DFT results

With RPBE, we obtain for a (100) slab of tetragonal VRu₄Si₃ (P4/mmm) (remark: on the VRu2Si side of (100), next to Ru and V, at a higher saddle than the lowest, with the bond at 1.24 Å) a RPBE energy of the H₂ dissociation transition state relative to the gas-phase molecule and clean surface of 0.00 eV.